Computed values

crystal; system; theory; remark; result
atomic Cl adsorbed on Si-terminated Mo3Si(110) precovered with 8.9 O per nm²; 1.35 nm² cell; rev-vdW-DF2; "the surface itself rearranges; the layer has a lower arrangement that the search missed"; shortest bond from adsorbate Cl to surface Si 2.08 Å
atomic Cl adsorbed on Ni/Si-terminated NiSi(111) precovered with 5.2 CH3 per nm²; lateral cell area: 1.16 nm²; rev-vdW-DF2; -; "shortest bond from adsorbate Cl to surface Si 2.35 Å; shortest bond from adsorbate Cl to surface Ni 2.41 Å"